First-principles data

- HfMn3Ga8 [P3m1], at 6 GPa: TM net magnetic moment 0.8 μB/atom
- monoclinic MnGeSe4 [C2/m], spins alternating (001) planes: r2SCAN+rVV10 net magnetic moment 0.0 μB/atom
- Ba3Sc2Cr2As2O5 [I4/mmm]: OFR2 net magnetic moment 0.0 μB/atom
- tetragonal CoSr2O3Cl [P4/nmm], spins ferromagnetic: r2SCAN+rVV10 (remark: doubtful: the run may have ended in a false, metastable or unconverged electronic or spin state) net magnetic moment 0.5 μB/atom
- tetragonal CoIr4Hf5 [P4/mmm]: HSE06 hybrid DFT (remark: not the ground state) net magnetic moment 0.2 μB/atom
- monoclinic Co7Li4O16 [P21]: r2SCAN+rVV10 net magnetic moment 0.4 μB/atom
- hexagonal Al3Pd2U [P6/mmm]: MS0 (remark: not the ground state) net magnetic moment 0.4 μB/atom
- KNaMnH6 [P42/mmc]: HSE06 hybrid DFT net magnetic moment 0.3 μB/atom
- rhombohedral MnLiC2O6 [R-3]: vdW-DF-C09 net magnetic moment 0.4 μB/atom
- L10 NiFe [P4/mmm], +1.12% shear strain between [100] and [001]: HSE06 hybrid DFT net magnetic moment 1.8 μB/atom; vs measured: unstrained Fe0.5Ni0.5 (alloy, Fm-3m): saturation moment per atom = 1.56 μB (single crystal, 300 K, disordered, volume magnetization)
- tetragonal Ni3CoV2 [P4/mmm]: r2SCAN meta-GGA net magnetic moment 0.5 μB/atom
- monoclinic MnTaSe5 [P21/m], spins ferromagnetic: DFT-LDA net magnetic moment 0.5 μB/atom